Task: estimate the r²SCAN+D3(BJ)-ATM result for rhombohedral magnesium indium gallium oxide Mg3InGaO6 (space group R3m, No. 160).
Answer: energy of formation -2.5 eV per atom

Q: What does HSE give for trigonal rubidium strontium bismuth bromide RbSrBiBr6 (space group P312, No. 149)?
A: The energy of formation is -1.6 eV per atom.

Task: estimate the rVV10 result for triclinic Bi2Cl2I3Br (space group P1, No. 1).
Answer: energy of formation -1.0 eV per atom

Q: What does B3LYP+SOC give for stannite-type CdCu2SiTe4 ((001) in-plane biaxial strain of +1.5%)?
A: The volume is 30 Å³ per atom.

Q: What does GGA-PBEsol give for Y3Au2Ga (space group P4/mmm)?
A: The lowest optical phonon at the zone centre (negative if imaginary) is 47.85 cm⁻¹.

Task: estimate the HSE result for hexagonal francium indium telluride FrInTe2 (space group P6_3/mmc, No. 194).
Answer: computed band gap 1.1 eV

Task: estimate the rVV10 result for ZnTlF6 (space group P-1) (remark: doubtful: it relaxed to a cell whose proportions differ from the given one's by over 8%).
Answer: bulk modulus 28 GPa

Q: What does LDA give for RbLaSeTe (space group R3m)?
A: The energy of formation is -1.6 eV per atom.

Task: estimate the HSE result for orthorhombic potassium tantalum niobium oxide K3Ta2NbO9 (space group Cmmm, No. 65).
Answer: energy of formation -2.7 eV per atom

Q: What does r²SCAN give for cubic CaZnAgGa intermetallic (space group F-43m, No. 216)?
A: The density of states within about 0.2 eV of the Fermi level is 0.380 states/eV per atom, the mean Fermi velocity is 7.969 10⁵ m/s, the Drude plasma energy (mean over directions) is 5.786 eV and the resistivity times mean free path, ρλ (mean over directions) is 12.74 10⁻¹⁶ Ω m².

Task: estimate the BEEF-vdW result for CdHgSTe (space group Cm).
Answer: energy of formation -0.3 eV per atom

Q: What does HISS give for monoclinic Au6In intermetallic (space group C2/m, No. 12)?
A: The computed band gap is 0.0 eV.